{"compound": "tetragonal CsBa5Ta4Nb2O18", "space_group": "P4/mmm", "method": "r2SCAN meta-GGA", "total magnetic moment per atom [Bohr magnetons per atom]": 0.00}
{"compound": "cubic Mn-Be compound MnBe2", "space_group": "Fd-3m", "method": "r2SCAN meta-GGA", "total magnetic moment per atom [Bohr magnetons per atom]": 0.00}